Calculated properties

1. pristine NiAl (110) facet, C atom (bonded to H and 2 C; one of 4 alike) of adsorbed MgCp2 (with a ligand detached from its metal), areal coverage of 1.08 per square nanometer: PBEsol ΔSCF on r²SCAN+rVV10 geometries (remark: not checked against measurements; partly dissociated, with a bond stretched by over 18%) core-level C 1s binding-energy shift (relative to C bonded to H, 2 C and Mg in gaseous MgCp2, after adding the adsorbate-free surface's work function) -1.28 eV